{"compound": "(110) chalcopyrite AGS surface", "system": "7.9 Å film", "method": "PBE+rVV10L", "conduction band minimum below the vacuum level [eV]": 4.2}
{"compound": "(11-20) KHgAs surface", "space_group": "P63/mmc, No. 194", "system": "6.8 Å film", "method": "GGA-PBEsol", "conduction band minimum below the vacuum level [eV]": 3.7}
{"compound": "PbCdSSe", "space_group": "R3m", "system": "(11-20) surface, 10.4 Å film", "method": "HSE06", "conduction band minimum below the vacuum level [eV]": 3.3}
{"compound": "Li3AgCl3Br", "space_group": "I4mm", "system": "(100) surface, 5.2 Å film", "method": "HSE03", "conduction band minimum below the vacuum level [eV]": 2.7}
{"compound": "ordered InSe0.5S0.5", "space_group": "P3m1, No. 156", "system": "freestanding sheet, 2 layers", "method": "PBE+D3(BJ)", "remark": "doubtful", "conduction band minimum below the vacuum level [eV]": 4.8}
{"compound": "Ge4SSe3", "system": "sheet", "method": "LDA", "conduction band minimum below the vacuum level [eV]": 3.6}
{"compound": "Sb2S3", "space_group": "R-3m", "system": "sheet, 2 layers", "method": "PBE+D3(BJ)", "conduction band minimum below the vacuum level [eV]": 5.1}
{"compound": "(001) Mg4Sb2O surface", "space_group": "I4/mmm, No. 139", "system": "21.6 Å film", "method": "HSEsol", "conduction band minimum below the vacuum level [eV]": 4.4}